Computed values

We ran one-shot HSE06 on r2SCAN+rVV10 orbitals and geometries on a free-standing (100) film of 8 cation layers cut from tetragonal (P42/nmc) ZrO2 (indexed on a 3.6 × 3.6 × 5.2 Å cell, with 2 H2O taken up on each face per 37 Å² cell) (remark: not checked against measurements; sensitive to the arrangement of H; the k-mesh can miss a band edge) and found that its average ionization potential of the two surfaces is 6.29 eV, its EA (average of both surfaces) is 0.70 eV and its calculated electronic band gap (counting any surface states) is 5.58 eV. We ran one-shot HSE06 on r2SCAN+rVV10 orbitals and geometries on an unsupported 5-cation-layer HfO2 (101) slab cleaved from the tetragonal P42/nmc phase (Miller indices refer to a 3.6 × 3.6 × 5.2 Å cell, 2 O per 45 Å² cell on each surface replaced by 2 F each) (remark: this method missed its lab check; it may have no barrier to the lower form; only metastable; the k-mesh can miss a band edge) and found that its ionisation potential from the bulk valence band maximum averaged over the two faces is 9.92 eV. When a free-standing (100) film of 2 cation layers cut from antipolar orthorhombic (Pbca) Hf0.5Zr0.5O2 (indexed on a 10.0 × 5.2 × 5.1 Å cell, Hf and Zr in alternate planes, bare) is calculated with r2SCAN+rVV10 (remark: the same calculation in HSE06 missed its lab check; the k-mesh can miss a band edge), the ionisation potential from the bulk valence band maximum averaged over the two faces is 7.38 eV.